Formula; Case; Functional; Remark; Ligand uptake energy (negative = exothermic) [eV]
α-AlF3(11-20); reaction AlI* + F* + HI(g) → AlI2* + HF(g) at a top Al atom (originally bonded to 5 F), 1.39 nm² cell; r2SCAN+rVV10; "not checked against measurements; a state may be metastable"; 0.93